Calculated properties

Within HSE06 hybrid DFT, the (110) surface of α-ytterbium(II) hydride (film 4.4 angstroms in thickness) (remark: 4f levels left out) is found to have an ionisation energy of 5.09 eV.

Within r2SCAN+rVV10, a neutral platinum vacancy (V_{Pt}) (5-fold site) in MoPt2Si3 in #26 (supercell size: 24 atoms) is found to have an electronic DOS in a window of about ±0.4 eV centered on the Fermi energy of 0.194 states/eV per atom.

MgS2SeZn2 in #119 was studied in PET-OMat-S (machine-learned potential), where its isotropic shear modulus μ (Hill approximation) equals 26.03 GPa, its Hill Young's modulus EH equals 68.15 GPa, its single-crystal elastic constant C11 equals 103.3 GPa, its single-crystal elastic constant C12 equals 27.23 GPa, its single-crystal elastic constant C13 equals 48.30 GPa and its single-crystal elastic constant C33 equals 80.87 GPa.

Within DFT-LDA, MoN2V in #156 (remark: doubtful: it includes the strain energy of another functional's geometry) is found to have an enthalpy of formation of -1.23 eV atom⁻¹.

zincblende GeSn was studied in DFT (PBEsol), where its volume equals 28.5 Å3/atom.

Within SevenNet-l3i5 (machine-learned potential), the (001) surface of Th2CeO6 in Immm (5.8 Å film) is found to have a surface energy σ of 1.26 J m-2.

A neutral sulfur vacancy (Vac_{S}) (site 4 of 7) in Mo3S7SeV in #8 (supercell size: 24 atoms) was studied in PBE+D3(BJ), where its electronic DOS in a window of about ±0.4 eV centered on the Fermi energy equals 0.344 states/eV per atom.

The (0001) surface of SnO2 (tin(IV) oxide) in #154 (film 10.6 angstroms in thickness) was studied in HSE06@PBE, where its electron affinity χ equals 5.58 eV. As measured, SnO2 (P42/mnm) has an electron affinity of 4.8 eV.

Within optB88-vdW, an ultrathin sheet of MoSe4W in #51 (thickness 1 layer) (remark: doubtful: it includes the strain energy of another functional's geometry) is found to have an enthalpy of formation of -0.47 eV atom⁻¹.

Within PBE+D3(BJ), an ultrathin sheet of BiSb3Se2Te4 in #8 (thickness 1 layer) is found to have an ionisation energy of 4.99 eV.

The (110) surface of zincblende aluminium arsenide in #216 (film 8.1 angstroms in thickness) was studied in PBE+D3(BJ), where its electron affinity χ equals 4.24 eV. Measurements on AlAs (F-43m) find an electron affinity of 3.5 eV (300 K).

Within DFT (PBEsol), the (001) surface of bcc elemental tantalum (film 8.3 angstroms in thickness) is found to have an E_vac − EF of 3.85 eV. Experiment gives the (001) surface of Ta (Im-3m) a work function of 4.15 eV (single crystal, (001) face).

Within DFT (PBEsol), K6ZnSe4 in P63mc (remark: doubtful: it includes the strain energy of another functional's geometry) is found to have an enthalpy of formation of -1.17 eV atom⁻¹.

Mg4SSeTe2 in Pmm2 was studied in DFT (PBEsol), where its enthalpy of formation equals -1.03 eV atom⁻¹.

Within DFT (PBE), an ultrathin sheet of Cd2Cl6Hg is found to have an ionisation energy of 7.74 eV.

Within PBE0@PBE, an ultrathin sheet of S4Se2Sn3 in #12 (2-layer slab) is found to have a calculated smallest direct gap of 2.261 eV.

Within DFT (PBE), a neutral fluorine vacancy (V_{F}) (10-fold site) in Ca2F6Sr in #139 (36-atom supercell, elemental reference states) is found to have a formation energy of 6.50 eV.

Within PET-MAD-S 1.6 (machine-learned potential), a neutral aluminum vacancy (V_{Al}) (site 2 of 4) in Al4TaTi in #38 (36-atom supercell, elemental reference states) is found to have a formation energy of 1.58 eV.

The (11-20) surface of PdSiTi4 in #187 (film 9.0 angstroms in thickness) was studied in PW91, where its electronic DOS in a window of about ±0.2 eV centered on the Fermi energy equals 1.505 states/eV per atom.

Within HSE06@PBE, the (100) surface of ORbTl in #129 (film 5.1 angstroms in thickness) is found to have an ionisation energy of 4.29 eV.

Within HSE06@PBE, Ga2GeO7Si in #8 is found to have a calculated electronic band gap of 4.23 eV.

Within DFT (PBEsol), the (10-10) surface of CsCdBr3 in P63/mmc (6.6 Å film) is found to have an electron affinity χ of 2.52 eV.

Within DFT (PBE), Mg3ZnIn2 in P-62m is found to have an electronic DOS in a window of about ±0.2 eV centered on the Fermi energy of 0.383 states/eV per atom, an isotropic shear modulus μ (Hill approximation) of 10.99 GPa, a Hill Young's modulus EH of 30.22 GPa, a single-crystal elastic constant C11 of 57.30 GPa, a single-crystal elastic constant C12 of 30.72 GPa and a single-crystal elastic constant C13 of 29.97 GPa.

Within r2SCAN meta-GGA, a neutral lithium vacancy (V_{Li}) (next to 4 Li, 3 Mg and 3 Si) in CaLi4MgSi2 in #160 (32-atom supercell, elemental reference states) (remark: doubtful: it includes the strain energy of another functional's geometry) is found to have a formation energy of 0.47 eV.